With HSE12s, we obtain for Li3ClI2 (No. 44) a calculated energy band gap of 5.19 eV.
Calculations on eta-AuSn4 (No. 68) (+1.6% biaxial strain parallel to (001)) with HSE06 hybrid DFT (remark: without LO-TO splitting) yield an ω_max(Γ) of 135 cm-1.
Calculations on La3YAs4 (No. 65) with r2SCAN meta-GGA yield an atomic volume of 28.5 Å3/atom.
Calculations on V4SiC2S (No. 187) with DFT (PBEsol) yield a compression modulus of 219 GPa.
With r²SCAN+SOC, we obtain for Sr2Ir2InSi (No. 99) a calculated energy band gap of 0.00 eV.
With HSE03, we obtain for Ru7Al2 (P-3m1) (on the lattice of Fe7Al2) a total magnetic moment per atom of 0.29 μB/atom.
Calculations on SrAlPt2Sn (No. 119) with r2SCAN meta-GGA yield a DOS within ~0.2 eV of E_F of 0.443 states/eV per atom, a ħω_p (directional average) of 5.512 eV, a Drude ħω_p (ab-plane component) of 6.162 eV, a c-axis Drude plasma frequency of 3.901 eV, a direction-averaged ρλ of 12.38 10⁻¹⁶ Ω m² and an in-plane ρλ product of 9.857 10⁻¹⁶ Ω m².
With GW (G0W0 from r²SCAN), we obtain for ZnHgGe2O6 (R3) a calculated direct gap E_g,dir of 2.481 eV.
With HSE06 hybrid DFT, we obtain for RbKAuBi (No. 40) a calculated energy band gap of 1.34 eV.
With HSE06 hybrid DFT, we obtain for Ir2CoNi (No. 12) (+1.5% strain along [100], no Poisson relaxation) a calculated energy band gap of 0.00 eV.
With DFT-LDA, we obtain for Sr2ScSbO6 (No. 225) a harmonic mean of the directional hole effective masses of 1.092 m_0, a G_Hill of 104.2 GPa, an E_VRH of 259.9 GPa, a c11 of 343.0 GPa, a c12 of 85.47 GPa and a c44 of 90.38 GPa.
With HISS, we obtain for Fe2PtPd (No. 123) ((001) in-plane biaxial strain of +2.4%, no out-of-plane cell relaxation) (remark: doubtful: it relaxed to a cell whose proportions differ from the given one's by over 8%) a lowest q = 0 optical phonon frequency ν_opt (minus sign if imaginary) of 118.4 cm-1.